Simulation summary

When C1 In2 O1 Sc6 (Fm-3m) is calculated with r²SCAN, the computed band gap is 0.00 eV.